First-principles data

Ga3AlP4 (P-43m), interstitial W, an ordered alloy by DFT (r2SCAN) -> QTAIM charge of the W atom with the defect in the +3 charge state 0.91 e, QTAIM charge of the W atom with the defect in the +2 charge state 0.67 e, QTAIM charge of the W atom with the defect in the +1 charge state 0.50 e, QTAIM charge of the W atom with the defect in the 0 charge state 0.33 e
hafnon (hafnium silicate), W$_{\mathrm{Hf}}$ by DFT (r2SCAN) -> QTAIM charge of the W atom with the defect in the +2 charge state 3.22 e, QTAIM charge of the W atom with the defect in the +1 charge state 2.92 e, QTAIM charge of the W atom with the defect in the 0 charge state 2.54 e, QTAIM charge of the W atom with the defect in the -1 charge state 2.08 e